First-principles data

YPdPtAu (space group Pmmm) | r2SCAN | imaginary part of the interband dielectric function at 0.5 eV: 8.2 | imaginary part of the interband dielectric function at 0.75 eV: 17 | imaginary part of the interband dielectric function at 1 eV: 25 | imaginary part of the interband dielectric function at 1.25 eV: 29 | imaginary part of the interband dielectric function at 1.5 eV: 36 | imaginary part of the interband dielectric function at 2 eV: 28
Bi3 Rh4 Sr2 (space group Cmce, No. 64) | r2SCAN | imaginary part of the interband dielectric function at 0.5 eV: 65 | imaginary part of the interband dielectric function at 0.75 eV: 59 | imaginary part of the interband dielectric function at 1 eV: 38 | imaginary part of the interband dielectric function at 1.25 eV: 30 | imaginary part of the interband dielectric function at 1.5 eV: 20 | imaginary part of the interband dielectric function at 2 eV: 14
Bi2 Mg6 Pd1 (space group P-62m, No. 189) | r2SCAN | imaginary part of the interband dielectric function at 0.5 eV: 18 | imaginary part of the interband dielectric function at 0.75 eV: 13 | imaginary part of the interband dielectric function at 1 eV: 21 | imaginary part of the interband dielectric function at 1.25 eV: 25 | imaginary part of the interband dielectric function at 1.5 eV: 22 | imaginary part of the interband dielectric function at 2 eV: 24
Ni1 Pr1 Si2 (space group Cmcm, No. 63) | r2SCAN | imaginary part of the interband dielectric function at 0.5 eV: 33 | imaginary part of the interband dielectric function at 0.75 eV: 19 | imaginary part of the interband dielectric function at 1 eV: 16 | imaginary part of the interband dielectric function at 1.25 eV: 18 | imaginary part of the interband dielectric function at 1.5 eV: 19 | imaginary part of the interband dielectric function at 2 eV: 18
Cu1 Sb1 Ti1 (space group I4/mmm, No. 139) | r2SCAN | imaginary part of the interband dielectric function at 0.5 eV: 34 | imaginary part of the interband dielectric function at 0.75 eV: 30 | imaginary part of the interband dielectric function at 1 eV: 26 | imaginary part of the interband dielectric function at 1.25 eV: 24 | imaginary part of the interband dielectric function at 1.5 eV: 22 | imaginary part of the interband dielectric function at 2 eV: 16
Ag6 In1 Zn1 (space group R-3, No. 148) | r2SCAN | imaginary part of the interband dielectric function at 3 eV: 4.1 | imaginary part of the interband dielectric function at 5 eV: 3.0
Zr3Ir2Si3 (space group Cmcm) | r2SCAN | imaginary part of the interband dielectric function at 3 eV: 16 | imaginary part of the interband dielectric function at 5 eV: 11
WPd6Al (space group P4/mmm) | r2SCAN | imaginary part of the interband dielectric function at 0.5 eV: 37 | imaginary part of the interband dielectric function at 0.75 eV: 33 | imaginary part of the interband dielectric function at 1 eV: 42 | imaginary part of the interband dielectric function at 1.25 eV: 47 | imaginary part of the interband dielectric function at 1.5 eV: 36 | imaginary part of the interband dielectric function at 2 eV: 38